{"compound": "Al1 Fe3 Nb2", "space_group": "P4/mmm, tetragonal", "method": "MGGAC", "magnetic moment [Bohr magnetons per atom]": 0.16}
{"compound": "Cl6 K1 Na1 Pu1", "space_group": "Cm, monoclinic", "method": "r²SCAN", "magnetic moment [Bohr magnetons per atom]": 0.44}